At the HSEsol+SOC level, hexagonal Rb3OI(11-20) (P63/mmc) (11.6-Å-thick slab) shows a conduction band minimum below the vacuum level of 0.91 eV.
At the r²SCAN level, substitutional scandium on the calcium site (site 3 of 3) in CaGeO3 wollastonite (1 out of 6) shows a unit-cell parameter a of 7.266 Å, a unit-cell edge length b of 7.501 Å, a c-axis length of 8.125 Å, an average distance from the impurity site to the 6 nearest atoms of 2.180 Å and a relative change in volume per atom of -1.417 %.
According to r2SCAN+D3(BJ)-ATM, the (11-20) surface of Ag2Cu5 (R-3m) (5.3 Å film) has a density of states within about 0.2 eV of the Fermi energy of 0.321 states/eV per atom.
At the r2SCAN+SOC level, a neutral indium-on-silver antisite in orthorhombic In4CuAg (Cccm) (36 atoms/cell) shows a density of states within about 0.4 eV of the Fermi energy of 0.348 states/eV per atom.
At the HSE level, cubic AlFeCrW(110) (F-43m) (6.2-Å-thick slab) shows a density of states within about 0.2 eV of the Fermi energy of 0.309 states/eV per atom, an electron spin polarization in an energy window around EF of 6.85 % and a highest spin moment of any atom of 3.458 Bohr magnetons.
According to HISS, substitutional tantalum on the zirconium site (site 3 of 4) in tetragonal Zr4HfC2N3 (I4mm) (1 out of 20) has a density of states within about 0.4 eV of the Fermi energy of 0.210 states/eV per atom.
At the HSE12s level, the (010) surface of Y6GeTe3Se2 (C2/m) (18.6 Å film) shows a density of states within about 0.2 eV of the Fermi energy of 0.450 states/eV per atom.
According to PET-OMAD-S (machine-learned potential), tetragonal Ga3Cu4Ca2Si (P-4m2) has an enthalpy of formation of -0.34 eV per atom.
According to r²SCAN, a neutral H vacancy in Fr2PtH4 (I4/mmm) (28-atom cell) has a total magnetic moment per cell of 1 Bohr magnetons and a highest spin moment of any atom of 0.119 Bohr magnetons.
At the HSE level, triclinic HgAuAgO4 (P-1) (remark: doubtful: it includes the strain energy of another functional's geometry) shows an enthalpy of mixing ΔH_mix from the I41/a end members Ag2HgO4 and Au2HgO4 of -3.608 meV per atom.
At the r²SCAN level, tetragonal Sn2Rh(101) (I4/mcm) (4.2-Å-thick slab) shows an electron work function of 4.62 eV.
At the HSE level, Na2Cu3Ge4O12 (P-1) (remark: not the ground state; doubtful: this method may have relaxed the cell to another structure than the given one) shows a calculated width of the largest electronic gap close to EF of 3.713 eV and a calculated occupied-unoccupied gap of 3.713 eV.
At the r²SCAN level, substitutional zinc on the gold site in tetragonal Au2Pd9Cr (P4/mmm) (1 out of 4) (remark: not the ground state; doubtful) shows an electron spin polarization in an energy window around EF of 19.61 % and a total magnetic moment per cell of 6.941 Bohr magnetons.
At the HSE level, substitutional chlorine on the tellurium site in trigonal IrLa6Te2 (P31m) (1 out of 6) shows a density of states within about 0.4 eV of the Fermi energy of 0.784 states/eV per atom.
At the HSE level, La2RhNiB2N2 (P-4m2) shows a C33 of 295.3 GPa, a C44 of 75.24 GPa and an isotropic Poisson ratio (VRH) of 0.291.
At the HSE level, tetragonal Co2FeMn (I-4m2) shows a density of states within about 0.4 eV of the Fermi energy of 0.378 states/eV per atom, an electron spin polarization in an energy window around EF of -58.34 % and a highest spin moment of any atom of 3.686 Bohr magnetons.